Calculations on oxygen at an interstitial site in Ta2Si (ditantalum silicide) in I4/mcm with r2SCAN + defect scattering theory (remark: not checked against measurements; spin-orbit coupling would change it) yield a Δρ0,avg/c in the dilute limit of 28.1 μΩ cm per at.%, a dilute-limit defect resistivity per at.% for current along a of 32.1 μΩ cm per at.% and a Δρ0,c per at.% in the dilute limit of 19.9 μΩ cm per at.%.

Calculations on a chlorine substitutional on lutetium in Al2Lu in Fd-3m with RPBE + defect scattering theory (remark: not checked against measurements) yield a residual resistivity per atomic percent in the dilute limit of 31.6 μΩ cm per at.%.

Calculations on a chromium substitutional on silicon in NiSi (nickel monosilicide) in Pnma with r2SCAN + defect scattering theory (remark: not checked against measurements) yield a Δρ0,avg/c in the dilute limit of 15.4 μΩ cm per at.%, a dilute-limit defect resistivity per at.% for current along a of 10.1 μΩ cm per at.%, a residual resistivity increase per at.% of defects along [010], dilute limit of 15.6 μΩ cm per at.% and a Δρ0,c per at.% in the dilute limit of 20.3 μΩ cm per at.%.

Calculations on off-center H on the Al site in Mo3Al in Pm-3n with RPBE + defect scattering theory (remark: not checked against measurements) yield a residual resistivity per atomic percent in the dilute limit of 4.96 μΩ cm per at.%.